Computed values

| compound | space group | system | method | remark | result | experiment |
|---|---|---|---|---|---|---|
| Cu3 Sn1 | #194 | Cu_Sn^{0}, 24-atom cell, Cu-rich | r2SCAN | - | formation enthalpy 0.45 eV | - |
| Cs2 O1 | #58 | (001) face, 10.5 Å film | PBEsol+D3 | - | surface energy γ 0.52 J m-2 | - |
| In3Ga3P2Sb4 | Cm | - | PBE0 | doubtful: the step to a band edge, which was taken from another method's bands, may not hold here | calculated bandgap energy 0.00 eV | - |
| Ge1 Mg4 O8 Zr1 | #82 | - | LDA | doubtful | harmonic average of the effective mass of holes over crystal directions 2.343 mₑ | - |
| C4 Si3 Ti1 | #156 | - | PET-OMAD-S+D3(BJ) (machine-learned potential) | - | min. optical phonon freq. at Γ (imag. as negative) 121.0 cm^-1 | - |
| Bi1 Cu1 O1 Se1 | #129 | (100) face, 5.9 Å film | PBEsol | - | calculated bandgap energy 0.00 eV | bulk Bi1 Cu1 O1 Se1 (ZrSiCuAs type, P4/nmm): band gap 0.8 eV (approximate) |
| ordered Sn0.375Si0.625 | #8 | - | r2SCAN | - | crystallographic density Dx 4.098 g/cm³; ⟨dNN⟩ 2.475 Å; a 15.48 Å; b-axis lattice constant 4.097 Å; c 7.137 Å; angle β between the conventional lattice vectors a and c 117.3 deg | - |
| Cd2PbO4 | I4/mmm | - | WC | - | density of electronic states g(E) within roughly 0.4 eV on either side of the Fermi level 0.090 states/eV per atom | - |
| HgZnSeTe | P3m1 | (11-20) surface, 6.5 Å film | r2SCAN | - | E_vac − E_CBM 4.08 eV | - |
| As2 Cd1 Sr1 Zn1 | #156 | As_Cd^{0}, 45-atom cell | PBEsol | - | average outward breathing displacement of the defect's nearest neighbours -0.051 Å; maximum host-atom displacement 0.073 Å | - |
| fcc In | - | (311) face, 10.1 Å film | PBE | - | workfunction 3.84 eV | In (tetragonal, In type, I4/mmm): work function 4.08 eV |
| calcite LuBO3 | - | Zn substituting for B, 25% Zn | PBEsol | doubtful: the moment doesn't fit the electron count, so bands are partly filled on this k-mesh | total magnetic moment per cell 0.838 μB; largest atomic spin magnetic moment 0.209 μB | - |
| beta-Ga2O3 | - | (100) face, 12.1 Å film | PBE | - | surface energy γ 0.47 J m-2 | - |
| GaAlN2 | P3m1 | - | r2SCAN | - | calculated largest spacing between adjacent energy levels near the Fermi level 3.534 eV; calculated HOMO-LUMO energy gap ΔEHL 3.534 eV | - |
| MoRh | P-6m2 | (11-20) surface, 8.2 Å film | PET-OMat-S (machine-learned potential) | - | surface energy γ 2.52 J m-2 | - |
| Bi2 Ge1 Se2 Te2 | #160 | two-dimensional crystal, 2 layers | LDA | - | cleavage energy 0.31 J m-2 | - |
| Cd2 S3 Te3 Zn4 | #8 | - | PBEsol+D3(BJ) | doubtful: it includes the strain energy of another functional's geometry | formation energy -0.47 eV/atom | - |
| ordered Cd0.75Mg0.25Se | #166 | Mg_i^{0}, 32-atom cell | optB86b-vdW | - | density of electronic states g(E) within roughly 0.4 eV on either side of the Fermi level 0.089 states/eV per atom | - |
| L10-ordered MnGa | - | - | PBE | - | a 2.709 Å; c 3.657 Å; crystallographic density Dx 7.713 g/cm³; ⟨dNN⟩ 2.648 Å; smallest interatomic separation 2.648 Å | - |
| L12 Fe3Pt | #221 | (111) face, 6.4 Å film | PBEsol | - | density of electronic states g(E) within roughly 0.2 eV on either side of the Fermi level 1.315 states/eV per atom; spin polarization near EF -63.74 %; largest atomic spin magnetic moment 2.801 μB | - |
| ordered SnS0.5Se0.5Te | #156 | Sb_Te (site 2 of 2), 1 in 8 | PBE+D3(BJ) | - | a 3.955 Å; c 12.21 Å; ⟨d⟩ from the doped site to its 3 NNs 2.693 Å; ΔV_atom/V_atom 0.959 % | - |
| As1 In1 | - | (110) slab, about 9 Å thick, with N for the outermost As | PBEsol | - | calculated bandgap energy 0.17 eV | - |
| ordered Mg2Hf0.5Ti0.5O4 | #17 | v_O^{0} (site 1 of 4), 28-atom cell, from the pure elements | SevenNet-0+D3(BJ) (machine-learned potential) | - | formation enthalpy 7.37 eV | - |
| Ca1 F6 Mg1 Rb2 | #225 | - | PBE | doubtful: the cell and its end members may not have kept one structure | alloy formation enthalpy from the Pm-3m parent compounds MgRbF3 and CaRbF3 -10.45 meV atom⁻¹ | - |